Calculations on cubic NiAgScMg (#216) (at the lattice parameters of MgScPdNi) with GGA-PBEsol yield a net moment of 0.00 μB/atom.

Calculations on triclinic ordered AgBSe0.5S1.5 (#1) with r²SCAN yield a hole mass (harmonic mean over directions) of 0.739 m_e, a highest zone-centre vibration of the computed cell of 786.0 cm⁻¹ and an energy of mixing from AgBS2 and AgBSe2 in the C2/c structure of 2.580 meV/atom.

Calculations on tetragonal Ba2KSbO (#123) with r²SCAN (remark: without LO-TO splitting) yield a top optical phonon of 288 cm-1.

With RPA@r2SCAN, we obtain for hexagonal GaKSi (#187) an energy of formation of -0.14 eV/atom.

With MACE-MPA-0 (machine-learned potential), we obtain for RbSrMg4 (F-43m) a lowest optical phonon at the zone centre (negative if imaginary) of 82.98 cm⁻¹.

Calculations on AuAlO2 (Pna21) with r²SCAN yield a theoretical band gap of 1.23 eV.

With GGA-PBEsol, we obtain for Mg3Zn4S5Se2 (R3m) (+3.6% shear strain between [0001] and [11-20]) (remark: without LO-TO splitting) a top optical phonon of 396 cm-1.

Calculations on rhombohedral vanadium aluminum carbide (V2AlC) (#160) with HSE yield a density of states within about 0.2 eV of the Fermi level of 0.419 states/eV per atom and a mean Fermi velocity of 4.258 10⁵ m/s.

With r²SCAN, we obtain for tetragonal Zn2Ca3Na (#99) (at the lattice parameters of SrCa3Zn2) (remark: without LO-TO splitting) a top optical phonon of 157 cm-1.

With HSE, we obtain for hexagonal LuFrTe2 (#194) (remark: without LO-TO splitting) a top optical phonon of 155 cm-1.

With mTASK, we obtain for rhombohedral ZrKTe2 (#160) a density of states within about 0.4 eV of the Fermi level of 0.486 states/eV per atom.

Calculations on ReB2-type ruthenium diboride (#194) (-1% uniaxial deformation along [0001]) with PET-OMAD-S (machine-learned potential) yield an energy relative to the unstrained cell of 1.984 meV/atom and a uniaxial stress, positive in tension of -6.997 GPa.